Calculated properties

r²SCAN+rVV10 predicts that KAg2NbSe4 (Ama2, No. 40) has an average QTAIM atomic volume of K of 25.2 Å³, an average QTAIM atomic volume of Ag of 22.8 Å³, an average QTAIM atomic volume of Nb of 14.9 Å³ and an average QTAIM atomic volume of Se of 36.6 Å³.
r2SCAN gives CaRh2Al3 (Cmcm) a CIELAB lightness L* of 78, a CIE 1976 a* coordinate of -1, a b* coordinate in CIELAB colour space of 14 and a chroma (C*ab) of 14.
r2SCAN gives Tl2EuP4O12 (I-4, No. 82) a spacing between the uppermost valence band and the next one of like spin of 0.01 eV.
r2SCAN predicts that ordered Ta0.5Nb2.5W2 (P4/mmm, No. 123) has a calculated Eg of 0.00 eV.